* BaCeN2 [P63/mmc]: r2SCAN elastic constant (C11) 187 GPa, elastic constant (C12) 105 GPa, elastic constant (C13) 57.8 GPa, elastic constant (C33) 209 GPa, elastic constant (C44) 33.7 GPa